Task: estimate the r2SCAN meta-GGA result for half-Heusler ZrPdSn (elements: metals) (remark: another defect is cheaper).
Answer: minimum swap energy ΔE$_{swap}$ over pairs of unlike atoms 4.70 eV

Q: What does HSE06 hybrid DFT give for Ca2CuO2Br (R-3m)?
A: The mean atomic volume is 19.2 Å³/atom.

Q: What does r2SCAN meta-GGA give for lanthanum palladium silicide (La$_{2}$Pd$_{6}$Si) (Immm)?
A: The magnetic moment is 0.00 μ_B/atom.

Task: estimate the HSEsol result for Al1 Cu15 Pb1 Si7 Te32 Zn8 (P1).
Answer: computed bandgap 0.31 eV

Q: What does r2SCAN meta-GGA give for MgZr$_{7}$Al$_{6}$ intermetallic (P$\bar{6}$m2)?
A: The shear modulus is 78 GPa and the elastic modulus is 188 GPa.

Q: What does RPBE give for the (010) surface plane of Mg$_{3}$MnCo$_{4}$Ni intermetallic (Imma) (remark: on the Mn side of (010), next to Co and Mn)?
A: The dissociation barrier of adsorbed N$_{2}$ (RPBE) is 1.35 eV and the RPBE energy of the N$_{2}$ dissociation transition state relative to the gas-phase molecule and clean surface is 0.89 eV.

Task: estimate the r2SCAN meta-GGA result for C1 Hf2 N1 (R$\bar{3}$m).
Answer: computed bandgap 0.00 eV

Q: What does DFT (PBEsol) give for NaLa$_{2}$Lu$_{3}$ intermetallic (P$\bar{3}$m1)?
A: The mean atomic volume is 30.8 Å³/atom.

Q: What does a learned potential (on structures that it relaxed and DFT didn't) give for γ-Fe2SiO4 (Fd-3m) (ion: H, by: interstitial, directions: 3)?
A: The MLIP hydrogen interstitial migration energy for three-dimensional diffusion is 0.17 eV.

Q: What does r2SCAN+D4 give for lutetium telluride (LuTe$_{3}$) (P$\bar{1}$)?
A: The compression modulus is 24 GPa.

Task: estimate the r2SCAN meta-GGA result for NiSn2 (Cmce).
Answer: mean atomic volume 19.5 Å³/atom

Task: estimate the r2SCAN meta-GGA result for MgIr (P63/mmc) (remark: the magnetic order is undecided).
Answer: site magnetic moment (max.) 0.38 μ_B, net magnetization 0.13 T, magnitude of the spin polarization at the Fermi level 26 % and magnetic energy difference ΔE = E$_{other}$ − E$_{FM}$ (lowest-energy other order) 1 meV per magnetic atom

Task: estimate the r2SCAN+rVV10 result for Ca1 Cd1 Ge2 N4 (Pc).
Answer: compression modulus 147 GPa

Task: estimate the DFT (PBEsol) result for aluminum molybdenum oxide (Al$_{2}$MoO$_{6}$) (P4$_{2}$/mnm).
Answer: density 4.72 g/cm³ and energy relative to the most stable decomposition products 55 meV/atom

As measured, AlP (F-43m) has a cohesive energy of 4.26 eV per atom (bulk 3D crystal). As measured, AlP (cubic, F-43m) has a density of 2.4 g/cm³ (300 K).
Q: What does r2SCAN meta-GGA give for aluminum phosphide (AlP) (Pm$\bar{3}$n)?
A: The density is 1.90 g/cm³, the energy relative to the most stable decomposition products is 205 meV/atom and the cohesive energy is 4.04 eV/atom.

Q: What does r2SCANh give for Cu16Zn8HfGe7S32 (P-4)?
A: The enthalpy of formation is -0.66 eV/atom.

Task: estimate the r2SCAN meta-GGA result for Re$_{2}$ZnAl intermetallic (P4mm).
Answer: compression modulus 218 GPa

Task: estimate the r2SCAN+U+rVV10 result for α-NiMoO$_{4}$ (C2/m).
Answer: mean atomic volume 12.2 Å³/atom

When MgFe2O4 (spinel, Fd-3m) is measured, the ordered moment is 2.48 μB (for Fe, Fe3+ on octahedral B site, 14 mol% Mg on A sites, neutron diffraction) and the saturation magnetisation is 0.138 T (298 K).
Task: estimate the r2SCAN meta-GGA result for MgFe2O4 (P2/c).
Answer: site magnetic moment (max.) 3.79 μ_B, net magnetization 0.00 T and magnetic energy difference ΔE = E$_{other}$ − E$_{FM}$ (lowest-energy other order) -322 meV per magnetic atom

Q: What does r2SCAN meta-GGA give for sodium rhenium oxide (NaReO$_{4}$) (I4$_{1}$/a)?
A: The shear modulus is 16 GPa and the elastic modulus is 41 GPa.

Task: estimate the r2SCAN meta-GGA result for potassium iridium oxide (KIr$_{2}$O$_{4}$) (P2$_{1}$/m).
Answer: mean atomic volume 14.9 Å³/atom

Task: estimate the HSE06 hybrid DFT result for NaMg$_{2}$Mo$_{2}$O$_{8}$(OH)·H$_{2}$O (Cm).
Answer: mean atomic volume 11.4 Å³/atom

Q: What does r2SCAN+rVV10 give for promethium cadmium fluoride (PmCd$_{2}$F$_{7}$) (P6$_{3}$/mmc)?
A: The shear modulus is 40 GPa and the elastic modulus is 108 GPa.

Q: What does r2SCAN meta-GGA give for CaMg2Te3 (P63/mmc)?
A: The r2SCAN-calculated ε$_{inf}$ is 6.95.